formula, symmetry, case, method, result
Mo₅Ru₃Ni₂, Cm, under 10 GPa, PBEsol, density of states within about 0.2 eV of the Fermi energy 0.915 states/eV per atom
Mg₂Ge₂S₃Se, C2/m, lattice parameters set to Mg₂Mn₂S₃Se values, LDA, calculated bandgap 0.33 eV
PtTaNbTe₆, Cm, "(001) biaxial strain, ε = -3%", rVV10, density of states within about 0.2 eV of the Fermi energy 0.220 states/eV per atom; strain energy 12.72 meV atom⁻¹; mean in-plane normal stress in the tension-positive convention -2.586 GPa
VW₄Ge₃, I4/mcm, "(001) biaxial strain, ε = -0.75%", r2SCAN, volume per atom 14.6 Å³ per atom